| Compound | Space group | Case | Theory | Remark | Result |
|---|---|---|---|---|---|
| Au2Cu3 | P4/m | Ag substituting for Au, 1 in 12 | r2SCAN+rVV10 | doubtful: it includes the strain energy of another functional's geometry | substitution energy E_sub 0.32 eV |
| Zr5In3 | No. 193 | neutral In-on-Zr antisite (In_Zr) (8-fold site), supercell of 32 atoms | DFT-PBEsol | - | density of electronic states g(E) within roughly 0.4 eV on either side of the Fermi level 0.990 states/eV per atom |
| HfZr4C5 | No. 139 | neutral Zr-on-Hf antisite (Zr_Hf), 50-atom supercell, referenced to the pure elements | SOGGA | doubtful: it includes the strain energy of another functional's geometry | formation energy 0.18 eV |
| KNa3O2 | No. 74 | - | DFT-PBEsol | - | mixing enthalpy with respect to P42/mnm K2O and P42/mnm Na2O 20.76 meV/atom |